According to r²SCAN+rVV10, tetragonal BeCd₃S₄ (space group I4̄2m) has a formation energy of -0.87 eV per atom.

At the r²SCAN level, rhombohedral Pt₃Mg₂O₈ (space group R3̄m) shows a theoretical band gap of 2.16 eV.